With optB88-vdW//rev-vdW-DF2, we obtain for the decomposition of surface-bound Ru(PF3)3 to surface-bound Ru(PF3)2 and PF3 on aluminum-terminated RuAl(100) (remark: the same calculation in rev-vdW-DF2 missed its lab check; the barrier may be too low, as DFT didn't follow the whole path) a forward activation barrier from the adsorbed reactant of 1.16 eV.
With transition-state theory on optB88-vdW//r2SCAN+rVV10, we obtain for the reaction O-H* + MoF6 → O-MoF5* + HF (with that O pulled off the surface in the product's settled form) on amorphous TiO2 with 4.1 OH/nm² (at a gas pressure of 10 Pa, in a 1.46 nm² simulation cell) (remark: r2SCAN+rVV10 missed its lab check on sticking probabilities; a higher saddle may lie on the way; an unconfirmed saddle; one patch of a glass that a learned potential made; with estimated vibrations) a base-10 logarithm of the per-site net rate in s⁻¹ at 150 °C, assuming no competing reactions of 1.5, a base-10 logarithm of the per-site net rate in s⁻¹ at 250 °C, assuming no competing reactions of 1.2, a base-10 logarithm of the per-site net rate in s⁻¹ at 350 °C, assuming no competing reactions of 1.1 and a base-10 logarithm of the per-site net rate in s⁻¹ at 450 °C, assuming no competing reactions of 0.9.
With BEEF-vdW on rev-vdW-DF2 geometries, we obtain for an ordered monolayer of the sulfonic acid C18H38O3S (R-SO3H → RSO3* + ½ H2, R = octadecyl) on bare Co(0001) (remark: this kind of calculation missed its lab check) a grafting density giving the lowest per-molecule energy (of 3.17, 3.81 and 4.76) of 3.17 molecules/nm².
Calculations on the gas-phase dissociative ionization e⁻ + Si(OH)(OEt)2 → Si(OH)(OEt) + OEt⁺ (rearranged) + 2 e⁻ with r2SCAN-D4//ωB97X-D3(BJ) (remark: not checked against measurements) yield an Eth (thermochemical, 0 K) of 9.32 eV.